Simulation summary

formula; symmetry; case; method; remark; result
C-type scandium sesquioxide; -; argon at an interstitial site (Arᵢ); hybrid DFT (HSE06); "the carriers may be the host's own; a lower state may be missing; the host's gap may be too narrow; this method missed its lab check"; "E(−/0) - E_VBM 5.24 eV; E_CBM - E(−/0) 0.47 eV"
aqueous cleavage of the Si-C bond of Si(OH)-CH2 at a corner of the cage Si4(CH2)6, whose other corners bear H (a cluster model of SiC) by acid hydrolysis with H3O⁺; -; extra explicit H2O: 3, etchant: 1 mol/L, mechanism: dissociative; ωB97M-V/SMD//B3LYP-D4; "this method missed its lab check; no saddle was found, so a constrained structure stands in for it; probably too high, as the hydronium must stay beside the bond"; ΔEel(TS2, Si–O formation) vs. separated reactants 26.6 kJ/mol
NiCl₂* scission to NiCl* + Cl* on Si-terminated NiSi₂ (111) precovered by 8.7 Cl nm⁻²; -; periodic surface cell of 1.15 square nanometres; harmonic transition-state theory on RPBE//rev-vdW-DF2; "the surface itself rearranges; the saddle has no imaginary mode on a rigid slab; the reactant is unbound in this method, so this means little"; "log10 kf(200 °C) in s⁻¹ 7.7; log10 kf(300 °C) in s⁻¹ 8.7; log10 kf(400 °C) in s⁻¹ 9.4"
monoclinic indium gallium zinc oxide; P2/m; defect pair of gallium on the zinc site and the indium vacancy (Ga_Zn–V_In), ordered cation arrangement, at the In site with 6 O nearest neighbours, mean distance 2.19 Å, net magnetization 2 μB in charge state +2 and 1 μB in charge state +1; r2SCAN + one-dimensional multiphonon theory with HSE06 coupling; "the same atoms are lower as another defect; one charge would lose its carrier to a band; from an extrapolated curve; such values missed their lab check badly, and real capture can be far faster"; direct multiphonon-emission cross section for valence-band hole capture at room temperature, q = +1 2.3e-22 cm²